Formula	Space group	Theory	K0 [GPa]
ScMo	P4/nmm, tetragonal	r2SCAN	100
TlMn2Cl6	P-31m, trigonal	r2SCAN+U+rVV10	30
Ga2SeS	P-3m1, trigonal	r2SCAN+D4	33
Ti3InN	Pm-3m	PBEsol	169
HoMnGe	Pnma, orthorhombic	r2SCAN	85
Sc2ZnN	Cmcm, orthorhombic	r2SCAN	115
Sr2Mn2CuAs2O2	I-4m2, tetragonal	r2SCAN	79
TiTaSi4	Amm2, orthorhombic	r2SCAN	151
Ba3Ta2O8	R-3m, rhombohedral	r2SCAN	75
Pd4AuCd	C2/m	r2SCAN	159
CaLaCu4	Immm	r2SCAN	65
ZnNiO2	R-3m, rhombohedral	r2SCAN+U	202
Li2Pt2Sn	P-1, triclinic	r2SCAN+rVV10	113
ScRh2Sn2	Pmmn, orthorhombic	r2SCAN	131
Ni2Co3O8	C2/m, monoclinic	r2SCAN	183
ZnInAlTe4	I-4	r2SCAN	32
Lu3AlN2	P63/mmc	r2SCAN	123
Sr2Ga3Sn	P6/mmm, hexagonal	r2SCAN	47
MgIn2SnN4	I-42m, tetragonal	r2SCAN	136
NaAs	P2_12_12_1, orthorhombic	r2SCAN+rVV10	27
Cd2Sn2Bi3P	C2	r2SCAN+rVV10	39
Y4GaN3	P6_3/mmc, hexagonal	r2SCAN	123
KLa2NbO6	C2/m, monoclinic	r2SCAN	99
Mg8V5O16	Cm, monoclinic	r2SCAN+U	141